Computed values

Compound  Symmetry  Case  expt.  Theory  Result
Sr3MgTiN4  #52  -  -  r2SCAN  volume 16.9 Å³/atom
Ni3SnSbS2  #166  -  -  r2SCAN  formation energy -0.33 eV/atom
Li2HgO2  #139  -  -  r2SCAN+D4  volume 11.4 Å³/atom
LiYCu2Al2  #65  -  -  PBEsol  phonon-limited resistivity at 300 K along the best direction 13.87 μΩ cm; ratio of the highest to the lowest resistivity by direction 1.74; phonon-limited resistivity at 77 K by Ziman's formula 2.70 μΩ cm; rise of the phonon-limited resistivity with temperature at 300 K 0.372 % per K; Drude lifetime of the electrons at 300 K 11.1 fs; plasma energy in PBEsol 4.94 eV
TlGaS3  Cmc21  -  -  r2SCAN+rVV10  electron effective mass 0.21 m_e
MgWN2  #194  temperature: 300  -  r2SCAN  lattice thermal conductivity in its best direction at 300 K by the Boltzmann equation in r2SCAN 96.95 W/(m K); lattice thermal conductivity in r2SCAN at 300 K in the worst direction 40.33 W/(m K); ratio of the lattice thermal conductivity in r2SCAN at 300 K in the best direction to that in the worst 2.4; mean lattice thermal conductivity with one isotope of each element at 300 K by the Boltzmann equation in r2SCAN 89.82 W/(m K); mean width of the phonons, as a share of their frequency, in r2SCAN at 300 K 0.4 %; share of the heat-carrying phonons' scattering that is by four-phonon collisions at 300 K by the Boltzmann equation in r2SCAN 3 %
Na2TeO3  #9  -  -  r2SCAN, of the electrons alone, at long wavelengths  refractive index 1.809; birefringence 0.108
rhombohedral Cr2S3  #148  -  density 3.77 g/cm³ (rhombohedral); Cr2S3 (phase not stated): cohesive energy 4.05 eV per atom (heats of formation)  r2SCAN+rVV10  density 3.93 g/cm³; energy above competing phases -55 meV/atom; cohesive energy 4.40 eV/atom
beta-Ga2O3  #12  -  density 5.88 g/cm³ (β, X-ray density), cohesive energy 4.9031 eV per atom (β, monoclinic, 0 K)  r2SCAN+rVV10  density 5.98 g/cm³; energy above competing phases -367 meV/atom; cohesive energy 5.07 eV/atom
Sr9In5  P4/mmm  -  -  PBEsol  magnetic moment 0.00 μB/atom
Y3Pb2Ge3  #63  -  -  r2SCAN+rVV10  volume 24.2 Å³/atom
Ti2Tc  #139  -  -  PBEsol  volume 15.2 Å³/atom
Cu4SiS4  #14  -  -  r2SCAN  magnetic moment 0.00 μB/atom
PbGaO(BO3)  #62  -  -  HSE06  calculated least direct gap 4.45 eV; calculated band gap with spin-orbit coupling 4.16 eV
Ag2CuAsS4  #31  temperature: 300  -  Boltzmann equation in r2SCAN  mean lattice thermal conductivity in r2SCAN at 300 K 0.64 W/(m K)
LiTi2Al5  #139  -  -  r2SCAN  density 3.20 g/cm³; cohesive energy 3.99 eV/atom; states at Fermi level 0.329 per eV per atom